TcSi₂₃O₄₄(BO₃) (P1, no. 1) was studied in r²SCAN, where its ΔHf equals -2.87 eV per atom.
Within r²SCAN+rVV10, KBa₂Si (Cmcm, no. 63) is found to have a ΔHf of -0.19 eV per atom.
Within r²SCAN+rVV10, Tl₆SiCS₇ (R3, no. 146) is found to have a ΔHf of -0.38 eV per atom.
chalcopyrite BeCN₂ (I4̄2d, no. 122) was studied in r²SCAN, where its ΔHf equals -0.46 eV per atom.
In2(CN2)3 (C2/m) was studied in r²SCAN, where its ΔHf equals -0.02 eV per atom.
Within r²SCAN, CsTa₂WTe₂S₄ (Amm2, no. 38) is found to have a ΔHf of -1.02 eV per atom.
LaRh (Cmcm) was studied in r²SCAN, where its ΔHf equals -0.77 eV per atom. Measurements on it find a formation enthalpy of -113 kJ/mol, or -0.584 eV/atom (298 K, high temperature calorimetry).
Within r²SCAN+rVV10, silver gallium telluride (I4̄2d, no. 122) is found to have a ΔHf of -0.30 eV per atom. When it is measured, the formation enthalpy is -140.2 kJ/mol.
ZrSi₂O₆ (C2/c, no. 15) was studied in r²SCAN, where its ΔHf equals -3.23 eV per atom.
Within r²SCAN, SrSi₄O₉ (P321, no. 150) is found to have a ΔHf of -3.06 eV per atom.
Within r²SCAN, HgGa₂O₄ (C2/m, no. 12) is found to have a ΔHf of -1.58 eV per atom.
Tl₂PdSnSe₄ (I4/mcm, no. 140) was studied in r²SCAN, where its ΔHf equals -0.47 eV per atom.